Computed values

Pt/Ru(0001) at 260 °C and 10000 Pa by RPBE (remark: counted from water less hydrogen) → energy of adsorbed oxygen 2.26 eV
ReRh2Pt (Pmma, #51) by DFT (r2SCAN) → magnetic moment 0.00 μB/atom
−1.9% strained Si(111) with a mixed 2:1 H/SH termination by DFT-PBEsol → grafting energy -0.149 eV per site
LaZrTa5W3 (P4/nmm, #129) by DFT (r2SCAN) → volume 19.5 A^3/atom
Si: the Si(001) surface with 1 C, 2 Si and 2 H added, structure f5caf5 by our DFT code (PBEsol) → energy referenced to the starting point -2.37 eV
Ti(SO3)(SO4) (P3, #143) by DFT (r2SCAN) → mass per unit volume 2.69 g/cm³, cohesive energy 4.92 eV per atom
Cs2PbB6O12 (R-3) by r2SCAN+rVV10 → magnetic moment 0.00 μB/atom
orthorhombic tin(II) selenide (Pnma, #62) by r2SCAN+rVV10 → ΔE_f -0.47 eV per atom; vs experimental value: formation enthalpy -21.5 kcal/mol, or -0.466 eV/atom (298 K)
Na2BaMg(PO4)2 (P-3m1) by DFT (r2SCAN) → clamped-ion permittivity ε_∞ computed with the r2SCAN functional 2.68
LaCoGe (P4/nmm), (100) surface by PET-MAD → MLIP transition-state energy for NH3 dissociation on MLIP-relaxed structures -0.37 eV, non-dissociative NH3 adsorption energy for structures optimised and evaluated with a machine-learning interatomic potential -0.89 eV, NH3 dissociation final-state energy E_FS (adjacent fragments, ML potential energies and geometries) -1.21 eV
GaAs with 45% GaP, doped with 10^17.8 cm⁻³ Mg, grown at 1000 °C with anion share 0.9 by VASP (PBEsol) → log10 of the hole concentration in cm⁻³ 17.69, acceptor transition level relative to the VBM 0.0288 eV, log₁₀ of the solute saturation concentration in cm⁻³ 19.52, supersaturation in energy terms -0.540 eV
−2%-strained (111)-oriented diamond with fluorine surface termination by our DFT code (r2SCAN) → ionisation energy 7.92 eV, E_ea 3.53 eV
Rh4Ga5(010) surface (C2/m, #12) by RPBE → RPBE energy of CH4 fragments coadsorbed on neighboring sites 0.85 eV
Na2CuAg3(10-10) surface (P63/mmc, #194) by PET-MAD (on structures that it relaxed, not DFT) → NH3 dissociation barrier starting from the gas-phase molecule, with energies and relaxed structures from a machine-learned interatomic potential 0.87 eV, MLIP activation barrier E_a for dissociation of adsorbed NH3 at MLIP-optimized geometries 1.44 eV
Tl2OBr2Cl2 (I4/mmm), (001) surface by r2SCAN+rVV10 → ionization potential (IP) 7.92 eV
InZr4N3 (P-6m2), no spin by DFT (r2SCAN) → mass per unit volume 7.31 g/cm³, cohesive energy 6.47 eV per atom, density of states at the Fermi level 0.145 per eV per atom
LiBa2Pt2(011) surface (Immm, #71) by DFT-PBE → electron work function 2.14 eV
AcCuSi(112) surface (I41md, #109) by RPBE (remark: on the Cu side of (112), nearest to Cu and Si) → RPBE energy barrier for dissociative chemisorption of N2(g) 0.99 eV
rhombohedral BiAlO3 (R3c) by r2SCAN+D4 → minimum splitting between the top two valence bands near the VBM 0.27 eV, hole effective mass in the lightest direction 2.36 m_e, largest principal effective mass of holes 2.74 m_e, energy separation to the next band at the valence band maximum 0.71 eV
Th2Ge(211) surface (I4/mcm, #140) by DFT (r2SCAN) → surface energy per unit area 1.33 J/m2
Sc2TiO5 (C2/m, #12) by DFT (r2SCAN) → theoretical E_gap 3.45 eV
Pr2ScPt2 (R-3, #148) by the free ion's multiplets → 300 K effective moment of the f-block ion in the free-ion limit 3.6 μB
Ba2Pd3Ge (R-3m), (10-11) surface by DFT (r2SCAN) → surface energy per unit area 0.23 J/m2
Ra3Ir4Sn4 (I-43m, #217) by r2SCAN+rVV10 → volume 26.0 A^3/atom